First-principles data

HSE run on 4H-carborundum, Rh interstitial, 4H polytype, charge +2, spin 1/2, about Cs symmetry, nucleus: C with 4 Si at 1.86 to 2.01 Å and 1 Rh at 2.22 Å, 2.22 Å from the atom with the most spin finished: A(¹³C) principal value (smallest in magnitude) = 39.7 MHz, principal ¹³C hyperfine coupling constant of intermediate magnitude = 40.0 MHz, largest-magnitude principal component of the carbon-13 HFC tensor = 60.1 MHz, core-polarization correction to the ¹³C Fermi-contact hyperfine coupling = -5.75 MHz